## Gd6WO12 in #148
r2SCAN meta-GGA results
computed band gap: 3.3 eV